Calculated properties

compound & case & method & remark & frozen-atom removal energy (to take neutral O far away with every atom frozen) [eV] \\
\hline
clean amorphous HfO$_{2}$ surface & recoil ejection of O from the surface, kick along the outward normal to the O atom, which has 4 O-Hf bonds to the surface and lies 2.20 Å below the highest atom, 1.19 nm² cell at 0 K & RPBE on r²SCAN geometries & not checked against measurements; a learned potential made the glass & 8.62 \\